DFT results

Calculations on an O atom (bonded to 2 Ga and 1 Zn; 2.79 Å from the defect) at an O vacancy holding two H (charge 0; as two H on metals; the missing O was bonded to 2 In and 1 Ga; nearest metals Ga at 1.7 Å, In at 2.0 Å, In at 2.4 Å, Ga at 3.3 Å and Zn at 3.8 Å) in amorphous InGaZnO4 of low density (4.75 g/cm³) with DFT-r2SCAN (remark: not checked against measurements; a learned potential made the glass; with the core hole its sign may differ) yield an initial-state contribution to the O 1s binding energy shift from the average over O atoms in the defect-free film of -0.09 eV and a change in the atom's initial-state O 1s binding energy on introducing the defect of 0.05 eV.
Calculations on an O atom (bonded to 1 In, 1 Ga and 1 Zn; 2.96 Å from the defect) at an O vacancy holding one H (charge +1; as H on metal; the missing O was bonded to 2 In and 2 Zn; nearest metals Zn at 2.0 Å, In at 2.2 Å, In at 2.2 Å, Zn at 2.5 Å and Zn at 3.5 Å) in amorphous In-Ga-Zn-O (In:Ga:Zn = 2:1:1) with DFT-r2SCAN (remark: not checked against measurements; a learned potential made the glass; without the cell's charged background, about 0.2 eV higher per unit of positive charge; with the core hole its sign may differ) yield an initial-state contribution to the O 1s binding energy shift from the average over O atoms in the defect-free film of -0.17 eV and a change in the atom's initial-state O 1s binding energy on introducing the defect of 0.22 eV.
Calculations on an O atom (neighbours Ga at 1.90 Å (which has 4 O), Ga at 2.00 Å (4 O), Ga at 2.12 Å (4 O), Ga at 2.14 Å (5 O); 2.28 Å from the defect) at an O vacancy (charge 0; the missing O was bonded to 3 Ga; nearest metals Ga at 1.5 Å, Ga at 1.7 Å, Ga at 2.0 Å, Ga at 2.8 Å and Ga at 3.1 Å) in amorphous Ga2O3 with DFT-r2SCAN (remark: not checked against measurements; a learned potential made the glass; with the core hole its sign may differ) yield an initial-state contribution to the O 1s binding energy shift from the average over O atoms in the defect-free film of 1.14 eV and a change in the atom's initial-state O 1s binding energy on introducing the defect of 0.57 eV.
With DFT-r2SCAN, we obtain for an O atom (bonded to 3 In and 1 Zn; 2.67 Å from the defect) at an O vacancy holding two H (charge +2; as one H on metal and a hydroxyl; the missing O was bonded to 3 In and 1 Zn; nearest metals Zn at 1.9 Å, In at 2.2 Å, In at 2.2 Å, In at 2.7 Å and Zn at 3.3 Å) in a-In-Zn-O (cation ratio In:Zn = 1:1) (remark: not checked against measurements; a learned potential made the glass; the structure isn't a minimum in HSE06; without the cell's charged background, about 0.2 eV higher per unit of positive charge; with the core hole its sign may differ) an initial-state contribution to the O 1s binding energy shift from the average over O atoms in the defect-free film of 0.33 eV and a change in the atom's initial-state O 1s binding energy on introducing the defect of 0.40 eV.
With DFT-r2SCAN, we obtain for an O atom (of a hydroxyl; neighbours Zn at 1.92 Å (which has 4 O), Zn at 2.03 Å (4 O), Zn at 2.14 Å (4 O); H at 0.993 Å; 0.99 Å from the defect) at interstitial H (charge -1; as a hydroxyl; nearest metals Zn at 2.4 Å, Zn at 2.4 Å, Zn at 2.6 Å, Zn at 2.6 Å and Zn at 2.7 Å) in a-Ga-Zn-O (cation ratio Ga:Zn = 1:5) (remark: not checked against measurements; a learned potential made the glass; metals trap two of the electrons, and in HSE06 such forms are almost never as stable as charge +1; includes a lasting rearrangement of the glass; without the cell's charged background, about 0.2 eV higher per unit of positive charge; with the core hole its sign may differ) an initial-state contribution to the O 1s binding energy shift from the average over O atoms in the defect-free film of 0.81 eV and a change in the atom's initial-state O 1s binding energy on introducing the defect of 1.00 eV.